Computed values

Crystal  Space group  Case  Theory  Remark  Result
titanium disilicide  No. 70  free-standing (010) slab, 0.62 nm thick,, with a the shortest axis and c the longest, 9 atomic layers, both faces Si-terminated and cut 0.72 Å above the next Ti layer, with 4.9 O atoms/nm² adsorbed in an ordered layer on the top face  r2SCAN  this method missed its lab check on elements' work functions  work function (mean of the top and bottom faces) 4.87 eV
adlayer of NiCp on Al-terminated Ni2Al3(10-11)  -  1.93 nm² cell  rev-vdW-DF2  -  work function (2.1 per nm²) 3.51 eV; mean Bader charge per adsorbate (2.1 per nm²) -1.79 e; work function (2.6 per nm²) 3.55 eV; mean Bader charge per adsorbate (2.6 per nm²) -1.68 e; work function (3.1 per nm²) 3.58 eV; mean Bader charge per adsorbate (3.1 per nm²) -1.61 e